{"compound": "o-hafnium oxide", "space_group": "Pca21, no. 29", "system": "O_{i}–H_{i} complex, charge -3, C1 symmetry, local vibrational mode: the 3rd highest of 4", "method": "HSE06 at r2SCAN's lattice", "harmonic vibrational frequency (96-site supercell, single k-point) [cm^-1]": 1018}
{"compound": "alpha-Al2O3", "space_group": "R-3c", "system": "interstitial Ru, charge +3, spin 1/2, about C1 symmetry, nucleus: Al with 6 O at 1.85 to 1.99 Å, 3.37 Å from the atom with the most spin, the higher in isotropic coupling's size of 2 such", "method": "HSE06", "remark": "the isotropic part lacks core polarization", "smallest-magnitude principal value of the ²⁷Al hyperfine tensor [MHz]": 7.47, "²⁷Al principal hyperfine constant Aii (middle in magnitude) [MHz]": 7.61, "largest-magnitude principal value of the ²⁷Al hyperfine tensor [MHz]": 11.5}
{"compound": "second transition state in the aqueous cleavage of the Si-Si bond of Si(OH)2-Si on an edge of a ten-atom cage cut from silicon and capped with H, as on a (100) face (a cluster model of silicon) by water (helped by NH3)", "system": "3 further explicit waters, etchant at 1 mol/L, associative path; at this point: Si-Si breaks", "method": "B3LYP-D4/C-PCM", "r(Si–Si_leaving) [angstrom]": 2.686, "imaginary frequency (absolute value) [cm^-1]": 110}
{"compound": "wurtzite Al0.67Sc0.33N(0001) capacitor with short-circuited Mo(110) electrodes", "system": "8 cation planes thick, ordered alloy with zigzag chains of the rarer cation, bcc Mo strained to fit the film, abrupt single-domain model, with 1/3 H added for each outermost cation at its top interface", "method": "PBEsol with a finer k-mesh on r2SCAN+rVV10 geometries", "remark": "not checked against measurements", "[E(P↑) − E(P↓)]/A [J/m²]": -0.33}
{"compound": "NH2/NH-terminated β-Si3N4(0001) (6.0 NH2 nm⁻², 6.0 NH nm⁻²)", "system": "reaction N-H* + VCl4 → N-VCl3* + HCl (first ligand exchange), 1.50 nm² simulation cell", "method": "HSE06-D3(BJ)//r2SCAN+rVV10 with a ωB97M-V cluster correction", "remark": "not checked against measurements; other bonds change too", "energy of reaction between isolated reactants and isolated products [eV]": -0.53, "energy of reaction from isolated reactants to adsorbed products, before any product desorbs [eV]": -1.29, "desorption energy of the gaseous product [eV]": 0.76}
{"compound": "Ag interstitial in a-TiO2", "system": "q = +1, average of the lowest-energy sites of the cells", "method": "r2SCAN", "remark": "a learned potential made the glass", "QTAIM charge of Ag [e]": 0.72, "total magnetic moment [μB]": 0.0}
{"compound": "the aqueous cleavage of the Si-O bond of Si(OSiH3)(OH)2-OH (a cluster model of SiO2) by two HF", "system": "3 further explicit waters, etchant at 1 mol/L, its parts already together, associative path", "method": "r2SCAN-D4/SMD//B3LYP-D4", "remark": "this method missed its lab check", "relative Gibbs energy of the pre-reactive complex (25 °C, separated reactants as zero) [kJ mol⁻¹]": 13.8, "activation free energy ΔG‡ from the isolated reactants to TS1 at 25 °C (H transfer with formation of the Si-F bond) [kJ mol⁻¹]": 51.8, "relative free energy ΔG of the adduct IM1 at 25 °C (separated reactants taken as zero) [kJ mol⁻¹]": 30.1, "TS2 free energy vs. free reactants (3 H transfers, 25 °C) [kJ mol⁻¹]": 32.4, "ΔG(IM2) relative to isolated reactants (adduct, T = 25 °C) [kJ mol⁻¹]": 15.2, "G(INT3, adduct) − G(separated reactants) at 25 °C [kJ mol⁻¹]": 21.3}
{"compound": "B4 zinc oxide", "system": "Mo_{Zn}, total magnetization (μB): 1 for q = +3, 2 for q = +2", "method": "r2SCAN", "remark": "from an extrapolated curve; such barriers missed their lab check, and real ones can be far lower", "electron capture barrier Eb (classical, CCD, initial charge state q = +3) [eV]": 0.00, "Marcus electron-capture barrier, q = +3 [eV]": 0.00, "hole capture barrier from Marcus theory (initial charge state +2) [eV]": 0.08}
{"compound": "non-crystalline In-Ga oxide of metal composition In:Ga = 1:2", "system": "In atom (bonded to 5 O; 3.96 Å from the defect) at an O vacancy holding one H (charge +1; as H on metal; the missing O was bonded to 3 In and 1 Ga; nearest metals Ga at 1.9 Å, In at 2.1 Å, In at 2.3 Å, In at 2.7 Å and In at 3.6 Å)", "method": "r2SCAN", "remark": "not checked against measurements; a learned potential made the glass; without the cell's charged background, about 0.2 eV higher per unit of positive charge; with the core hole its sign may differ", "ΔEB(In 1s, initial state) with respect to the pristine-film In average [eV]": 0.27, "initial-state ΔBE(In 1s) vs. the same atom without the defect [eV]": 0.12}
{"compound": "initially bare GaAs(110), after adsorbing 5.9 Br per nm²", "system": "reaction 1/2 Br2(g) → Br(surface), 1.35 nm² cell", "method": "HSE06//r2SCAN+rVV10", "remark": "r2SCAN+rVV10 missed its lab check on metals; a rebuilt layer, which a real surface needn't reach", "cumulative average reaction energy up to this coverage, starting from zero [eV]": -1.46, "average reaction energy from 4.4 per nm² to this coverage [eV]": -1.60}
{"compound": "hydrogen-terminated Si(001) 2×1 surface", "system": "band of the wag of GeH2 bonded to two Si (mixed with the twist of GeH2 bonded to two Si; one mode per cell) at the reacting site before the step H* + H* → H2(g) (with one atom from each of two neighbouring top atoms that aren't dimerised (SiH-H and GeH-H); each site atom also has an outer H), slab model with a cell area of 2.4 nm²", "method": "r2SCAN+rVV10", "remark": "not checked against measurements", "infrared intensity I⊥ (per cell, field perpendicular to the surface plane) [km/mol]": 0.0}
{"compound": "single Au atom adsorbed on a free-standing 2H-WSe2 monolayer at +2% biaxial strain", "method": "HSE06", "remark": "a charge is only barely stable", "stable defect charge q (EF = midgap) [e]": 0.00, "maximum stable defect charge q_max [e]": 1, "most negative stable charge state [e]": -1}
{"compound": "4H-silicon carbide", "space_group": "P63mc, no. 186", "system": "Mg_{Si}–Ga_{Si} complex, 4H polytype, charge 0, spin 3/2, on the hexagonal site of Si and the quasi-cubic site of Si, about Cs symmetry, nucleus: Mg with 4 C at 2.08 to 2.17 Å, part of the defect, 2.08 Å from the atom with the most spin", "method": "r2SCAN on HSE06 geometries", "remark": "the isotropic part lacks core polarization", "²⁵Mg isotropic hyperfine coupling constant [MHz]": 4.71, "anisotropic ²⁵Mg hyperfine coupling constant b (A∥ = a + 2b) [MHz]": 0.50}
{"compound": "gas-phase formation of AlClF2 and HCl from AlCl2F and HF by protonolysis", "method": "CCSD(T)//ωB97X-D3(BJ)", "298 K reaction enthalpy [kJ mol⁻¹]": -26.7}
{"compound": "rutile germanium dioxide", "system": "Ir_{Ge}, charge +1, spin 1, about D2h symmetry, nucleus: Ir with 6 O at 1.92 to 1.93 Å, part of the defect and with the most spin", "method": "r2SCAN on HSE06 geometries", "integrated spin magnetization in the atom's Voronoi volume [electrons]": 1.073}
{"compound": "In2O3 with an amorphous structure", "system": "In atom (bonded to 5 O; 3.65 Å from the defect) at two interstitial H from a split H2 (charge 0; as one H on metal and a hydroxyl; the metals nearest to either H are In at 1.7 Å, In at 2.7 Å, In at 2.8 Å, In at 2.9 Å and In at 3.2 Å)", "method": "LAK on r2SCAN geometries", "remark": "such values missed their lab check, which had only other elements; a learned potential made the glass; includes a lasting rearrangement of the glass", "¹¹⁵In quadrupolar coupling constant C_Q [MHz]": -96}
{"compound": "amorphous Si40C44H60 (SiC:H, [H] = 42 at.%)", "system": "reaction Si-CH3 + CH3OH → Si-OCH3 + CH4 of one molecule with one Si-CH3 bond, for one 1.89 Å Si–C bond giving a low product, where the attacked Si has 4 C nearest neighbours and the leaving C has 3 H and 1 Si at 104°, 109° and 122° to the bond", "method": "r2SCAN on r2SCAN+rVV10 geometries", "remark": "not checked against measurements; the glass is a bond-switching model", "E(pre-reaction complex) − E(empty glass) − E(free molecule) [eV]": 0.11}
{"compound": "CuAu-type In0.5Ga0.5As", "system": "Be_{Ga}, In and Ga in alternate (001) planes (the real alloy is mostly random), charge -1, atom: In with 4 As at 2.61 to 2.64 Å, 4.1 Å from the defect", "method": "r2SCAN ΔSCF", "remark": "such values missed their lab check, which had only other elements; one k-point can split like atoms by about 0.3 eV", "ΔBE(In 3d) vs. defect-free bulk [eV]": -0.24, "initial-state contribution to the In 3d core-level shift relative to the perfect crystal [eV]": -0.24, "ΔEB(In 3d) due to final-state effects (vs. the pristine host) [eV]": 0.00}
{"compound": "wurtzite GaN", "space_group": "P63mc", "system": "Zn on Ga's site next to a vacancy of Ga, charge -1, spin 3/2, about C1 symmetry, nucleus: Ga with 4 N at 1.90 to 1.97 Å, 1.9 Å from the atom with the most spin", "method": "r2SCAN on HSE06 geometries", "remark": "the isotropic part lacks core polarization; in a test radical the isotropic part was over 25% off the all-electron value", "A_iso(⁶⁹Ga) [MHz]": -37.0, "⁶⁹Ga anisotropic hyperfine parameter b (A∥ = a + 2b) [MHz]": 0.54}
{"compound": "non-crystalline In-Zn oxide of metal composition In:Zn = 1:5", "system": "O atom (bonded to 1 In and 3 Zn; to 2 In and 2 Zn without the defect; 1.85 Å from the defect) at interstitial H (charge -1; as a hydroxyl; nearest metals Zn at 2.3 Å, Zn at 2.5 Å, Zn at 2.5 Å, Zn at 2.5 Å and In at 2.8 Å)", "method": "r2SCAN", "remark": "not checked against measurements; a learned potential made the glass; it may ionize in a larger cell; metals trap two of the electrons, and in HSE06 such forms are almost never as stable as charge +1; includes a lasting rearrangement of the glass; without the cell's charged background, about 0.2 eV higher per unit of positive charge; with the core hole its sign may differ", "ΔEB(O 1s, initial state) with respect to the pristine-film O average [eV]": -0.73, "initial-state ΔBE(O 1s) vs. the same atom without the defect [eV]": -0.52}
{"compound": "O vacancy near the interface of orthorhombic HfO2(100) on amorphous SiO2", "system": "interface 1, 0.3 Å deep in orthorhombic HfO2, 2 bonds to Hf and 1 to Si", "method": "TASK", "remark": "one site in one model; shallow levels aren't counted", "stable charge state with the Fermi level at the VBM of orthorhombic HfO2 [e]": 2, "favoured charge state with the Fermi level at the conduction band edge of orthorhombic HfO2 [e]": -2}
{"compound": "gaseous SnH2Cl", "system": "name: chlorodihydridotin", "method": "binary-encounter-Bethe (BEB) theory on G0W0 levels//ωB97X-D3(BJ)", "remark": "not checked against measurements", "incident electron energy at maximum ionization cross section [eV]": 58}
{"compound": "hafnium-doped α-Ga2O3 (R-3c), 6.25% Ga-site substitution, 2.6×10²¹ cm⁻³", "system": "neutral dopants arranged periodically, fixed undoped r2SCAN cell, without spin-orbit interaction", "method": "r2SCAN", "remark": "the same calculation in HSE06 missed its lab check", "calculated Δ(EC − EV) on doping for the host-like band edges [eV]": 0.234}
{"compound": "interstitial O in amorphous In-Zn oxide (In:Zn = 2:1)", "system": "at a site where it rests at charge 0 as a peroxide ion, with O bonded to Zn at 2.02 Å, In at 2.31 Å, and O bonded to In at 2.12 Å, Zn at 2.15 Å, Zn at 2.16 Å, Fermi level at the conduction band minimum, against ½O2", "method": "HSE06", "remark": "a learned potential made the glass; not checked against measurements, and a related check on crystals missed; one site in one model; includes a lasting rearrangement of the glass", "formation energy at charge -2 [eV]": -0.12}
{"compound": "water-induced Ge–O bond scission in the SiGe-oxide model cluster Ge(OH)3-OSiH3 in aqueous media", "system": "no further explicit solvent waters, etchant at 1 M, direct pathway, no adduct", "method": "r2SCAN-D4/SMD//B3LYP-D4", "remark": "this method missed its lab check; the change with temperature is unreliable", "log₁₀(k_TST/s⁻¹) per bond (pure H₂O, 80 °C)": -1.8, "log₁₀(k_TST/s⁻¹) per bond (pure H₂O, 160 °C)": -0.1}
{"compound": "ceria (CeO2)", "system": "Be_{Ce}, using elemental reference phases for the atomic chemical potentials", "method": "rev-vdW-DF2 with HSE06 band edges", "remark": "not checked against measurements", "formation energy with the Fermi level at midgap [eV]": 8.11, "q minimizing the formation energy E_f(q) at EF = Eg/2 above the VBM [e]": -2}
{"compound": "amorphous Ga-Zn oxide (Ga:Zn = 5:1)", "system": "13 O atoms (those within 4 Å of the defect) at interstitial H (charge -1; as H on metal; nearest metals Ga at 1.7 Å, Ga at 1.9 Å, Ga at 2.7 Å, Ga at 3.3 Å and Ga at 3.4 Å)", "method": "r2SCAN", "remark": "not checked against measurements; a learned potential made the glass; usually not the lowest form at this charge; without the cell's charged background, about 0.2 eV higher per unit of positive charge", "average defect-induced change in the initial-state O 1s binding energy of the same atoms [eV]": -0.19}
{"compound": "the reaction RhF6* → RhF5* + F* on Al/Rh-terminated RhAl(110) precovered with 4.0 C2H5 per nm²", "system": "1.01 nm² cell", "method": "optB88-vdW//rev-vdW-DF2", "remark": "the same calculation in rev-vdW-DF2 missed its lab check on clean surfaces' barriers; the layer rearranges into a higher form than its reference, and a lower one may exist; an adsorbed state may be short-lived; it may split as it lands", "intrinsic activation energy of the surface step, from the adsorbed reactant [eV]": 0.04}
{"compound": "monoclinic arsenic triselenide", "system": "Pt_{As}, 4e position, CN = 3 (Se), average neighbour distance 2.42 Å", "method": "r2SCAN+rVV10 with HSE06 band edges", "remark": "such peaks were too low in GaN", "peak emission energy Eem for hole capture at charge -1 (if radiative) [eV]": 0.76}
{"compound": "bare Si0.5Ge0.5(100), with buckled dimers (p(2×2))", "system": "recoil ejection of Si from the surface, kick along the outward normal to the Si atom, which has 2 Si-Si and 1 Si-Ge bonds to the surface and lies 0.94 Å below the highest atom, 1.22 nm² cell at 0 K", "method": "r2SCAN+rVV10 on r2SCAN geometries", "remark": "not checked against measurements", "vertical dissociation energy for removing a neutral silicon atom at fixed geometry [eV]": 6.43}
{"compound": "Ge(100)-2×1 with the dangling bond of every dimer atom saturated by one H", "system": "etch step (*Ge)2(*GeH)Ge(NH2) + H2O(g) → (*Ge)2Ge(NH2)(OH) + *GeH2 (H2O breaking the Ge-Ge dimer bond), lateral cell size: 1.28 nm²", "method": "transition-state theory on rev-vdW-DF2//r2SCAN+rVV10", "remark": "r2SCAN+rVV10 missed its lab check on barriers", "log10 reaction rate (s⁻¹ per free site, from gas, 1 Torr, 25 °C)": -9.7, "log10 reaction rate (s⁻¹ per free site, from gas, 1 Torr, 250 °C)": -4.4, "log10 reaction rate (s⁻¹ per free site, from gas, 1 Torr, 600 °C)": -1.3, "log10 k (k in s⁻¹, reaction from the adsorbed state, 25 °C)": -5.6, "log10 k (k in s⁻¹, reaction from the adsorbed state, 250 °C)": 2.2, "log10 k (k in s⁻¹, reaction from the adsorbed state, 600 °C)": 6.4}
{"compound": "bare, distorted (100) surface of cubic TaN", "system": "C atom (bonded to 2 H, N and C; one of 4 alike) of intact adsorbed Hf(NEtMe)4, adsorbed at an areal density of 0.65/nm²", "method": "RPBE ΔSCF on r2SCAN+rVV10 geometries", "remark": "its lab check passed, but had no case like this; the thin slab distorts; the surface is metastable, as it has a lower form; the slab is probably too thin, so it may be 0.4 eV off; the hole is probably overscreened in this small cell", "C 1s binding energy (referenced to the Fermi level, calibrated to one measured line) [eV]": 286.52}